DFT results

PBEsol gives Cd2MnZnTe4 (cadmium manganese zinc telluride) in Cm a ΔH_f of -0.3 eV atom⁻¹.
PBE predicts that BeCdZnTe3 in P3m1 has a ΔH_f of -0.4 eV atom⁻¹.
optB88-vdW gives BiSb3Se3Te3 in Cm a ΔH_f of -0.2 eV atom⁻¹.
PET-OMat-S (machine-learned potential) gives intermetallic MoRu2Ni in P-6m2 a ΔH_f of 0.1 eV atom⁻¹.
r2SCAN predicts that intermetallic Fe2PtPd in Pmm2 (remark: doubtful: it includes the strain energy of another functional's geometry) has a ΔH_f of -0.2 eV atom⁻¹.
rSCAN predicts that K2NaNb3O9 (potassium sodium niobium oxide) in P3m1 (remark: doubtful: it includes the strain energy of another functional's geometry) has a ΔH_f of -2.7 eV atom⁻¹.
PBE predicts that intermetallic Ag6GaBi in Pmm2 has a ΔH_f of 0.1 eV atom⁻¹.
PBE gives ZrTi2O6 in C222 (remark: doubtful: it includes the strain energy of another functional's geometry) a ΔH_f of -3.1 eV atom⁻¹.
PW91 predicts that C3Si5 in Amm2 (remark: doubtful: it includes the strain energy of another functional's geometry) has a ΔH_f of 0.5 eV atom⁻¹.
PBEsol gives ZrNb3Si2C6 in P3m1 (remark: doubtful: it includes the strain energy of another functional's geometry) a ΔH_f of 0.0 eV atom⁻¹.
r2SCAN gives intermetallic LiMgAuSn in F-43m a ΔH_f of -0.4 eV atom⁻¹.
PBEsol gives Hf4C3N in Pm-3m a ΔH_f of -1.4 eV atom⁻¹.
PBE+U gives RbNiAlF6 (rubidium nickel aluminum fluoride) in Imma a ΔH_f of -3.2 eV atom⁻¹.
MS2 gives fluorite hafnium(IV) oxide a ΔH_f of -3.6 eV atom⁻¹. Measurements on HfO2 (hafnia) find a formation enthalpy of -1113 kJ/mol, or -3.8457 eV/atom (298.15 K).
PET-OMAD-S+D3(BJ) (machine-learned potential) gives KNaGeAs2 in Ima2 a ΔH_f of -0.3 eV atom⁻¹.
PET-OMat-S (machine-learned potential) predicts that Ni3Fe4 in C2/m has a ΔH_f of 0.1 eV atom⁻¹.
PBE+D3(BJ) predicts that NaBiS2 in R-3m has a ΔH_f of -0.9 eV atom⁻¹.
PBE+D4 predicts that In2Ga2SSe3 in P3m1 (remark: doubtful: it includes the strain energy of another functional's geometry) has a ΔH_f of -0.5 eV atom⁻¹.
LDA gives TaP (tantalum monophosphide) in P-6m2 a ΔH_f of -1.0 eV atom⁻¹.
r2SCAN gives ZrHfN2 in P4/mmm a ΔH_f of -2.0 eV atom⁻¹.
LAK predicts that Na2TiMoO6 (sodium titanium molybdenum oxide) in P4/mmm (remark: doubtful: it includes the strain energy of another functional's geometry) has a ΔH_f of -2.5 eV atom⁻¹.
PET-OMat-S (machine-learned potential) predicts that GeBiSbTe4 in I-4m2 has a ΔH_f of 0.0 eV atom⁻¹.
rev-vdW-DF2 gives Pb3Si2C3 in P3m1 a ΔH_f of 0.5 eV atom⁻¹.
LDA gives P2Se3 (diphosphorus triselenide) in Pnma (remark: doubtful: it includes the strain energy of another functional's geometry) a ΔH_f of 0.0 eV atom⁻¹.
rev-vdW-DF2 predicts that Mo3S4Se2 in P3m1 has a ΔH_f of -0.7 eV atom⁻¹.
PET-OMat-S (machine-learned potential) gives PtNi3Si4 (platinum nickel silicide) in R3 a ΔH_f of -0.4 eV atom⁻¹.
PBEsol gives intermetallic MnFe2Ni9 in Cmmm a ΔH_f of -0.1 eV atom⁻¹.
MACE-MPA-0 (machine-learned potential) predicts that eulytite (bismuth orthosilicate) has a ΔH_f of -2.2 eV atom⁻¹.
LDA gives AsGaS2Te in Imm2 (remark: doubtful: it includes the strain energy of another functional's geometry) a ΔH_f of -0.2 eV atom⁻¹.
SevenNet-0 (machine-learned potential) gives K2PNO6 in Pm a ΔH_f of -1.6 eV atom⁻¹.
PET-OMAD-S (machine-learned potential) predicts that SnPb4SeTe4 in R3m has a ΔH_f of -0.4 eV atom⁻¹.
PBE predicts that Pb4SSeTe2 in Pmm2 has a ΔH_f of -0.5 eV atom⁻¹.